Simulation summary

Within an optimally tuned hybrid (PBE-based), Bi<sub>2</sub>C<sub>4</sub>O<sub>6</sub> (C2/m) is found to have a SR exact-exchange weight from optimal tuning of 21.2 % and a ⟨r²⟩ − ⟨r⟩² of the Wannier function used for tuning of 1.01 Å².
MgN<sub>2</sub>Zr (I4<sub>1</sub>/amd) was studied in an optimally tuned hybrid (PBE-based), where its SR exact-exchange weight from optimal tuning equals 16.6 % and its ⟨r²⟩ − ⟨r⟩² of the Wannier function used for tuning equals 1.98 Å².
RbZnHTe (P21/m) was studied in an optimally tuned hybrid (PBE-based), where its SR exact-exchange weight from optimal tuning equals 34.9 % and its ⟨r²⟩ − ⟨r⟩² of the Wannier function used for tuning equals 3.33 Å².
Within an optimally tuned hybrid (PBE-based), CaHfSe<sub>6</sub>Y<sub>2</sub> (C2/m) is found to have a SR exact-exchange weight from optimal tuning of 35.3 % and a ⟨r²⟩ − ⟨r⟩² of the Wannier function used for tuning of 2.54 Å².
Within an optimally tuned hybrid (PBE-based), BiKO<sub>2</sub> (C2/c) is found to have a SR exact-exchange weight from optimal tuning of 21.2 % and a ⟨r²⟩ − ⟨r⟩² of the Wannier function used for tuning of 1.14 Å².
Within an optimally tuned hybrid (PBE-based), Au<sub>2</sub>S<sub>4</sub>SnSr (C222<sub>1</sub>) is found to have a SR exact-exchange weight from optimal tuning of 27.4 % and a ⟨r²⟩ − ⟨r⟩² of the Wannier function used for tuning of 2.25 Å².
Within an optimally tuned hybrid (PBE-based), monoclinic LaO<sub>4</sub>Ta (P2<sub>1</sub>/c) is found to have a SR exact-exchange weight from optimal tuning of 24.0 % and a ⟨r²⟩ − ⟨r⟩² of the Wannier function used for tuning of 1.17 Å².
Within an optimally tuned hybrid (PBE-based), O<sub>4</sub>SbTl (P2/c) is found to have a SR exact-exchange weight from optimal tuning of 21.0 % and a ⟨r²⟩ − ⟨r⟩² of the Wannier function used for tuning of 0.86 Å².
CuFMgO4S (P-1) was studied in an optimally tuned hybrid (PBE-based), where its SR exact-exchange weight from optimal tuning equals 38.6 % and its ⟨r²⟩ − ⟨r⟩² of the Wannier function used for tuning equals 1.45 Å².
B<sub>8</sub>Nb<sub>7</sub>O<sub>32</sub>Re (I-42m) was studied in an optimally tuned hybrid (PBE-based), where its SR exact-exchange weight from optimal tuning equals 15.2 % and its ⟨r²⟩ − ⟨r⟩² of the Wannier function used for tuning equals 4.95 Å².
Within an optimally tuned hybrid (PBE-based), wolframite-type InVO4 (P2/c) is found to have a SR exact-exchange weight from optimal tuning of 17.9 % and a ⟨r²⟩ − ⟨r⟩² of the Wannier function used for tuning of 1.21 Å².
Within an optimally tuned hybrid (PBE-based), As<sub>17</sub>H<sub>17</sub>S<sub>23</sub> (P1) is found to have a SR exact-exchange weight from optimal tuning of 26.7 % and a ⟨r²⟩ − ⟨r⟩² of the Wannier function used for tuning of 1.97 Å².
O<sub>12</sub>Sc<sub>6</sub>W (R-3) was studied in an optimally tuned hybrid (PBE-based), where its SR exact-exchange weight from optimal tuning equals 26.5 % and its ⟨r²⟩ − ⟨r⟩² of the Wannier function used for tuning equals 1.10 Å².
AgPS<sub>3</sub> (C2/m) was studied in an optimally tuned hybrid (PBE-based), where its SR exact-exchange weight from optimal tuning equals 27.8 % and its ⟨r²⟩ − ⟨r⟩² of the Wannier function used for tuning equals 2.21 Å².
RbCu2PaS4 (C2/m) was studied in an optimally tuned hybrid (PBE-based), where its SR exact-exchange weight from optimal tuning equals 23.4 % and its ⟨r²⟩ − ⟨r⟩² of the Wannier function used for tuning equals 0.67 Å².
AgKLiSbSe<sub>4</sub> (I-4) was studied in an optimally tuned hybrid (PBE-based), where its SR exact-exchange weight from optimal tuning equals 32.8 % and its ⟨r²⟩ − ⟨r⟩² of the Wannier function used for tuning equals 2.27 Å².
Hf<sub>3</sub>O<sub>8</sub>Zr (P1) was studied in an optimally tuned hybrid (PBE-based), where its SR exact-exchange weight from optimal tuning equals 26.6 % and its ⟨r²⟩ − ⟨r⟩² of the Wannier function used for tuning equals 1.07 Å².
Cl<sub>6</sub>In<sub>8</sub>S<sub>5</sub>Se (Cm) was studied in an optimally tuned hybrid (PBE-based), where its SR exact-exchange weight from optimal tuning equals 31.4 % and its ⟨r²⟩ − ⟨r⟩² of the Wannier function used for tuning equals 2.83 Å².
H<sub>2</sub>O<sub>2</sub>Zn<sub>2</sub> (Cmc2<sub>1</sub>) was studied in an optimally tuned hybrid (PBE-based), where its SR exact-exchange weight from optimal tuning equals 26.7 % and its ⟨r²⟩ − ⟨r⟩² of the Wannier function used for tuning equals 0.96 Å².
CdCuGaS<sub>3</sub> (Cm) was studied in an optimally tuned hybrid (PBE-based), where its SR exact-exchange weight from optimal tuning equals 26.2 % and its ⟨r²⟩ − ⟨r⟩² of the Wannier function used for tuning equals 0.79 Å².
Within an optimally tuned hybrid (PBE-based), Na6MgCd8Al8P16 (P1) is found to have a SR exact-exchange weight from optimal tuning of 27.1 % and a ⟨r²⟩ − ⟨r⟩² of the Wannier function used for tuning of 3.16 Å².
Within an optimally tuned hybrid (PBE-based), Ga<sub>2</sub>SSe<sub>3</sub>Tl<sub>2</sub> (Aea2) is found to have a SR exact-exchange weight from optimal tuning of 28.0 % and a ⟨r²⟩ − ⟨r⟩² of the Wannier function used for tuning of 3.31 Å².
Li2MgHfO4 (P2/c) was studied in an optimally tuned hybrid (PBE-based), where its SR exact-exchange weight from optimal tuning equals 31.1 % and its ⟨r²⟩ − ⟨r⟩² of the Wannier function used for tuning equals 0.96 Å².
BaCa<sub>4</sub>O<sub>14</sub>Rb<sub>6</sub>Zr<sub>3</sub> (C2) was studied in an optimally tuned hybrid (PBE-based), where its SR exact-exchange weight from optimal tuning equals 26.6 % and its ⟨r²⟩ − ⟨r⟩² of the Wannier function used for tuning equals 1.27 Å².
Within an optimally tuned hybrid (PBE-based), HfN<sub>2</sub>Zn (P3m1) is found to have a SR exact-exchange weight from optimal tuning of 19.2 % and a ⟨r²⟩ − ⟨r⟩² of the Wannier function used for tuning of 1.79 Å².
F<sub>2</sub>In<sub>2</sub>O<sub>4</sub>Si (Pnma) was studied in an optimally tuned hybrid (PBE-based), where its SR exact-exchange weight from optimal tuning equals 30.4 % and its ⟨r²⟩ − ⟨r⟩² of the Wannier function used for tuning equals 0.90 Å².
Ba2Ti3O8 (Pmmn) was studied in an optimally tuned hybrid (PBE-based), where its SR exact-exchange weight from optimal tuning equals 23.4 % and its ⟨r²⟩ − ⟨r⟩² of the Wannier function used for tuning equals 1.38 Å².
As<sub>4</sub>BrC<sub>12</sub>F<sub>31</sub>N<sub>12</sub> (P1) was studied in an optimally tuned hybrid (PBE-based), where its SR exact-exchange weight from optimal tuning equals 50.3 % and its ⟨r²⟩ − ⟨r⟩² of the Wannier function used for tuning equals 1.61 Å².
Within an optimally tuned hybrid (PBE-based), BaAg2SiSe4 (I222) is found to have a SR exact-exchange weight from optimal tuning of 33.4 % and a ⟨r²⟩ − ⟨r⟩² of the Wannier function used for tuning of 2.71 Å².
Within an optimally tuned hybrid (PBE-based), In<sub>2</sub>Se<sub>4</sub>Te (I4/m) is found to have a SR exact-exchange weight from optimal tuning of 22.7 % and a ⟨r²⟩ − ⟨r⟩² of the Wannier function used for tuning of 3.95 Å².
Ga<sub>8</sub>Sb<sub>3</sub>Se<sub>8</sub> (P-3) was studied in an optimally tuned hybrid (PBE-based), where its SR exact-exchange weight from optimal tuning equals 25.5 % and its ⟨r²⟩ − ⟨r⟩² of the Wannier function used for tuning equals 2.69 Å².
Within an optimally tuned hybrid (PBE-based), AsO<sub>5</sub>V (P2<sub>1</sub>/c) is found to have a SR exact-exchange weight from optimal tuning of 24.5 % and a ⟨r²⟩ − ⟨r⟩² of the Wannier function used for tuning of 1.83 Å².